Within PBE, unrelaxed, orthorhombic manganese iodide MnI₂ (space group Pnnm, no. 58) is found to have a mean altermagnetic splitting ⟨ΔE⟩ (GGA-PBE) of 0.059 eV, a maximal altermagnetic spin-splitting energy at the GGA-PBE level of 0.30 eV and a largest PBE site magnetic moment of 4.38 Bohr magnetons.
orthorhombic LiHo(CN₂)₂ (space group Pnnm, no. 58) was studied in r²SCAN+rVV10 (remark: 4f moments left out), where its magnetic moment equals 0.00 μB/atom.
Within DFT (r2SCAN), rhombohedral lithium titanium fluoride Li₃Ti₄F₁₈ (space group R3̄, no. 148) (remark: the magnetic order is undecided) is found to have a magnetic moment of 0.04 μB/atom.
rhombohedral strontium tin nitride SrSnN₂ (space group R3̄m, no. 166) was studied in hybrid DFT (HSE06), where its calculated electronic band gap equals 2.24 eV.
Rb2InCrCl6 (space group Fm-3m) was studied in r²SCAN+U+rVV10, where its volumetric mass density equals 3.24 g/cm^3 and its signed distance to the hull of all other phases (positive above) equals 48 meV per atom.
Within DFT (r2SCAN), TaCo2PH (space group Cmcm) is found to have an average volume per atom of 10.1 Å³ per atom.
Within r²SCAN+rVV10, monoclinic cesium lead mercury chloride Cs₂PbHgCl₆ (space group P2₁/m, no. 11) is found to have a magnetic moment of 0.00 μB/atom.
GdHg7 (space group Fm-3m) was studied in DFT (r2SCAN), where its average volume per atom equals 25.3 Å³ per atom.